First-principles data

[r²SCAN] cubic Y2O3 (Ia-3), N on O's site next to Si on Y's site, charge +2, on the Y site with 6 O at 2.25 to 2.33 Å, atom: Y with 5 O at 2.17 to 2.27 Å and 1 N at 2.41 Å, 2.4 Å from the defect: Bader charge of Y (ground state) = 2.17 e, change in the Bader charge of Y (from the perfect crystal) = -0.03 e
[r²SCAN] monoclinic HfO2, Y–S defect pair (Y_{Hf}–S_{O}), charge -1, on the O site with 3 Hf at 2.04 to 2.14 Å, atom: Y with 6 O at 2.16 to 2.36 Å and 1 S at 2.67 Å, part of the defect: Bader charge of Y (ground state) = 2.19 e
[r²SCAN] Cu (Fm-3m, cubic), (100) cleavage through a layer of substitutional Y on Cu sites, 3.92 Y atoms/nm² (1 per 4 primitive surface cells), charge-neutral supercell, cleaved between atomic layers 1.79 Å apart, Y on the relaxed cleavage surface: Bader charge of Y = 1.60 e, shortest Y-Cu distance = 2.656 Å, height of Y above the outermost host atom = 0.79 Å
[r²SCAN] Ru (P63/mmc, hexagonal), (0001) cleavage through a layer of substitutional Y on Ru sites, 3.95 Y atoms/nm² (1 per 4 primitive in-plane cells), charge-neutral supercell, cleavage plane between atomic layers 2.13 Å apart, Y in the crystal prior to cleavage: Bader charge of Y = 1.46 e, shortest Y-Ru distance = 2.704 Å, expansion normal to the sheet = 0.22 Å